Calculated properties

DFT-r2SCAN predicts that hexagonal niobium diboride (space group P6/mmm) (on the lattice of WB2) has an elastic stiffness constant C13 of 279.8 GPa, an elastic stiffness constant C33 of 436.6 GPa, an elastic stiffness constant C44 of 267.6 GPa, a Poisson's ratio (Voigt–Reuss–Hill average) of 0.240, a longitudinal sound velocity v_l (polycrystalline) of 9.586 km/s and a transverse wave speed c_T in a polycrystalline solid of 5.607 km/s.